DFT results

[PET-OMAD-S (machine-learned potential)] NaLiSrBr₄ in Cm, under an applied pressure of 4 GPa (remark: without LO-TO splitting): top zone-centre optical mode = 283 cm^-1
[PBEsol+DMFT] Fe₂CoPtNi₂ in P4mm: largest persistent d-electron local moment in the paramagnet = 2.429 μ_B, largest instantaneous d-electron local moment = 2.706 μ_B
[GGA-PBEsol] ZrZnGa in F-43m: K0 = 106 GPa
[GGA-PBEsol] TlHHfF₆ in P1: lowest ω_opt(Γ) (< 0 if imaginary) = 26.37 cm^-1, direction-averaged optical dielectric constant = 2.241, long-wavelength index of refraction (isotropic average) = 1.497
[N12] TaRuAu in I4mm: atomic volume = 16.2 A^3/atom
[HSE] VInSbF6 in P3, +2% biaxial strain in the (0001) plane: calculated bandgap energy = 2.58 eV
[HSE] Ba₂Ag₂AsSb in P-6m2: CBM effective mass = 0.07 m_0
[r2SCANh] ordered Sc₀.₅In₀.₅N in P3m1, -1.5% strain applied along the [1-100] axis: calculated lowest direct band-gap energy E_dir = 2.357 eV